First-principles data

| Formula | Case | Theory | Remark | Result |
|---|---|---|---|---|
| amorphous indium-zinc oxide (1:3 In:Zn) | Zn atom (bonded to 5 O; 3.82 Å from the defect) at interstitial H (charge -1; as H on metal; nearest metals Zn at 1.6 Å, Zn at 1.9 Å, In at 2.2 Å, Zn at 3.0 Å and Zn at 3.1 Å) | HSE06 on r²SCAN geometries | such values missed their lab check; a learned potential made the glass; usually not the lowest form at this charge | quadrupole coupling C_Q of ⁶⁷Zn 17.5 MHz |
| amorphous indium-zinc oxide (1:5 In:Zn) | Zn atom (bonded to 5 O; to 4 O without the defect; 3.83 Å from the defect) at an O vacancy (charge +2; the missing O was bonded to 2 In and 2 Zn; nearest metals Zn at 2.3 Å, Zn at 2.4 Å, In at 2.4 Å, In at 2.7 Å and Zn at 2.9 Å) | HSE06 on r²SCAN geometries | such values missed their lab check; a learned potential made the glass | quadrupole coupling C_Q of ⁶⁷Zn 21.8 MHz |
| glassy InGaZnO4 | Zn atom (with a share of the trapped electrons; neighbours O at 1.98, 2.01 and 2.10 Å; nearest metal Ga at 2.50 Å; 1.64 Å from the defect) at an O vacancy with one H 2.2 Å away (charge -1; as H on metal; the missing O was bonded to 1 Ga and 2 Zn; the metals nearest to the vacant site are Zn at 1.6 Å, Ga at 1.7 Å, Zn at 1.7 Å, Zn at 2.7 Å and Zn at 3.3 Å) | LAK on r²SCAN geometries | such values missed their lab check; a learned potential made the glass; it may ionize in a larger cell; metals trap two of the electrons, and in HSE06 such forms are almost never as stable as charge +1 | quadrupole coupling C_Q of ⁶⁷Zn 11.0 MHz; field-gradient asymmetry η 0.60 |
| amorphous 3:2:1 indium-gallium-zinc oxide | Zn atom (bonded to 4 O at 1.91 to 2.15 Å), pristine, quenched model 3 | r²SCAN with semicore states | such values missed their lab check; a learned potential made the glass | quadrupole coupling C_Q of ⁶⁷Zn 30.5 MHz |
| amorphous gallium-zinc oxide (1:2 Ga:Zn) | Zn atom (bonded to 3 O; to 4 O without the defect; 2.35 Å from the defect) at an O vacancy holding one H (charge +1; as H on metal; the missing O was bonded to 1 Ga and 3 Zn; nearest metals Ga at 1.8 Å, Zn at 2.0 Å, Zn at 2.3 Å, Zn at 3.1 Å and Ga at 3.4 Å) | HSE06 on r²SCAN geometries | such values missed their lab check; a learned potential made the glass; includes a lasting rearrangement of the glass | quadrupole coupling C_Q of ⁶⁷Zn 49.5 MHz |
| amorphous 1:3:6 indium-gallium-zinc oxide | Zn atom (bonded to 4 O; 3.43 Å from the defect) at interstitial H (charge +1; as a hydroxyl; nearest metals Ga at 2.4 Å, Ga at 2.5 Å, Zn at 2.6 Å, Zn at 2.7 Å and Ga at 2.9 Å) | LAK on r²SCAN geometries | such values missed their lab check; a learned potential made the glass | quadrupole coupling C_Q of ⁶⁷Zn -15.2 MHz |
| amorphous Ga-Zn oxide (Ga:Zn = 1:5) | Zn atom (bonded to 4 O; 3.91 Å from the defect) at an O vacancy holding one H (charge +1; as H on metal; the missing O was bonded to 4 Zn; nearest metals Zn at 1.8 Å, Zn at 1.9 Å, Zn at 2.6 Å, Zn at 2.7 Å and Zn at 3.1 Å) | LAK on r²SCAN geometries | such values missed their lab check; a learned potential made the glass | quadrupole coupling C_Q of ⁶⁷Zn -46.7 MHz |
| amorphous gallium-zinc oxide (2:1 Ga:Zn) | Zn atom (bonded to 4 O; 3.82 Å from the defect) at interstitial H (charge -1; as H on metal; nearest metals Ga at 1.5 Å, Ga at 3.3 Å, Zn at 3.3 Å, Ga at 3.3 Å and Ga at 3.4 Å) | r2SCAN | such values missed their lab check; a learned potential made the glass; usually not the lowest form at this charge; includes a lasting rearrangement of the glass; the sign means little, as η is near 1 | quadrupole coupling C_Q of ⁶⁷Zn 9.3 MHz; field-gradient asymmetry η 0.91 |
| amorphous indium-zinc oxide (1:2 In:Zn) | Zn atom (bonded to 4 O at 1.99 to 2.10 Å), pristine, quenched model 6 | r²SCAN with semicore states | such values missed their lab check; a learned potential made the glass | quadrupole coupling C_Q of ⁶⁷Zn 16.2 MHz |
| amorphous gallium-zinc oxide (1:1 Ga:Zn) | Zn atom (bonded to 4 O; 3.54 Å from the defect) at an O vacancy holding two H (charge 0; as two H on metals; the missing O was bonded to 2 Ga and 1 Zn; nearest metals Ga at 1.7 Å, Ga at 2.0 Å, Zn at 2.4 Å, Zn at 3.0 Å and Zn at 3.3 Å) | LAK on r²SCAN geometries | such values missed their lab check; a learned potential made the glass | quadrupole coupling C_Q of ⁶⁷Zn 25.6 MHz |
| amorphous In-Zn oxide (In:Zn = 2:1) | Zn atom (bonded to 4 O; 3.98 Å from the defect) at interstitial H (charge +1; as a hydroxyl; nearest metals In at 2.6 Å, In at 2.7 Å, In at 3.0 Å, In at 3.1 Å and In at 3.1 Å) | r2SCAN | such values missed their lab check; a learned potential made the glass; includes a lasting rearrangement of the glass | quadrupole coupling C_Q of ⁶⁷Zn 16.0 MHz; field-gradient asymmetry η 0.58 |
| amorphous 1:3:2 indium-gallium-zinc oxide | Zn atom (bonded to 5 O; 3.30 Å from the defect) at an O vacancy holding one H (charge -1; as H on metal; the missing O was bonded to 2 Ga and 1 Zn; nearest metals Ga at 1.6 Å, Zn at 1.7 Å, Ga at 1.9 Å, Ga at 2.9 Å and Zn at 3.4 Å) | HSE06 on r²SCAN geometries | such values missed their lab check; a learned potential made the glass; it may ionize in a larger cell; metals trap two of the electrons, and in HSE06 such forms are almost never as stable as charge +1 | quadrupole coupling C_Q of ⁶⁷Zn 23.6 MHz |